Formula, Symmetry, Case, Functional, Difference between the highest and lowest ¹²¹Sb site isomer shifts [mm/s], Quadrupole coupling eQV_zz of ¹²¹Sb [mm/s]
SbTe2, P-3m1, element: Sb, r²SCAN, 0.00, 0.31